When Ta3Mo2 (space group R-3m) is calculated with HISS, the bulk modulus B is 243 GPa. We ran optB88-vdW on hexagonal CdSe and found that its computed electronic band gap is 0.54 eV. In experiments on it, the band gap is 1.7 eV (300 K). We ran PBEsol+DMFT on Hf3NbC2N2 (space group Pmm2) and found that its computed electronic band gap is 0.00 eV. When InAlS3 (space group R3m) is calculated with DFT-LDA, the atomic volume is 21.0 Å^3/atom. When InAg2Cu2 (space group Cm, no. 8) is calculated with DFT (PBEsol), the atomic volume is 15.4 Å^3/atom. We ran DFT (PBEsol) on PtIrW2 (space group P4/mmm, no. 123) and found that its polycrystalline P-wave velocity is 5.321 km s⁻¹, its transverse elastic wave velocity in the polycrystal is 3.001 km s⁻¹ and its ΘD (elastic) is 403.9 K. We ran PBEsol+SOC on Rb2PoCl6 (space group Fm-3m, no. 225) and found that its E_form is -1.35 eV per atom. When Al4GaPSb4 (space group R3m, no. 160) ((0001) in-plane biaxial strain of +1%) is calculated with hybrid DFT (HSE06), the computed direct gap Eg,dir is 0.752 eV.